First-principles data

## ScAl7N8 (Cm), La on Al's site, an ordered alloy, on the 2a site with 4 N neighbours at a mean 1.91 Å
HSE06 results
remark: less sure for a partly filled d or f shell; a charge may not be stable; the host's gap may be too narrow
(0/-1) CTL above the VBM: 5.27 eV
(0/-1) CTL below the CBM: 0.10 eV